r2SCAN+U gives Bi₂FeO₆Y (space group R3, #146) a site-averaged Fe spin moment (incl. induced contributions) of 5 μ_B.
r2SCAN+U+rVV10 predicts that Br₇Cs₃Mo (space group Cm, #8) has a site-averaged Mo spin moment (incl. induced contributions) of 2 μ_B.
r2SCAN+U predicts that Rb₂CuCr₄O₁₄·2H₂O (space group P1̄, #2) has a site-averaged Cu spin moment (incl. induced contributions) of 1 μ_B.
r2SCAN+U+rVV10 predicts that Rb2MoCl6 (space group R-3m) has a site-averaged Mo spin moment (incl. induced contributions) of 2 μ_B.
r2SCAN+U predicts that GeNiO₆Tl₂ (space group C2/m, #12) has a site-averaged Ni spin moment (incl. induced contributions) of 2 μ_B.
r2SCAN meta-GGA gives Cr₃Hf₂Si (space group P6₃/mmc, #194) (remark: With all its spins parallel, the crystal lies 20 meV per spin above this order in r2SCAN, which is far less than in the model. So its spins don't follow the model, and none of these values can be relied on) a site-averaged Cr spin moment (incl. induced contributions) of 1 μ_B.
r2SCAN meta-GGA gives MnO₆RhTe (space group P3̄1c, #163) a site-averaged Mn spin moment (incl. induced contributions) of 3.99 μ_B.
r2SCAN meta-GGA gives Ca3Co4Ga4 (space group I-43m) (remark: With all its spins parallel, the crystal lies 57 meV per spin above this order in r2SCAN, which is far more than in the model. So its spins don't follow the model, and none of these values can be relied on) a site-averaged Co spin moment (incl. induced contributions) of 1.13 μ_B.
r2SCAN+U gives K3BiNi2O6 (space group C2/m) a site-averaged Ni spin moment (incl. induced contributions) of 2 μ_B.
r2SCAN+U gives C₂CoLi₂O₆ (space group P2₁/c, #14) a site-averaged Co spin moment (incl. induced contributions) of 3 μ_B.
r2SCAN meta-GGA predicts that AuCoTa (space group Cmcm, #63) (remark: With all its spins parallel, the crystal lies 28 meV per spin above this order in r2SCAN, which is far more than in the model. So its spins don't follow the model, and none of these values can be relied on) has a site-averaged Co spin moment (incl. induced contributions) of 0.91 μ_B.
r2SCAN meta-GGA predicts that In₂ScTi₅ (space group Amm2, #38) has a site-averaged Sc spin moment (incl. induced contributions) of 0.49 μ_B.
r2SCAN meta-GGA gives Na3ZrV2S6 (space group C2/m) a site-averaged V spin moment (incl. induced contributions) of 2.5 μ_B.
r2SCAN+U predicts that Mg(VO)2(PO4)2 (space group C2/m) has a site-averaged V spin moment (incl. induced contributions) of 1 μ_B.
r2SCAN+rVV10 predicts that CuC4N10H10Br2 (space group P-1) has a site-averaged Cu spin moment (incl. induced contributions) of 1 μ_B.
r2SCAN+U predicts that F₄InV (space group C2/c, #15) has a site-averaged V spin moment (incl. induced contributions) of 2 μ_B.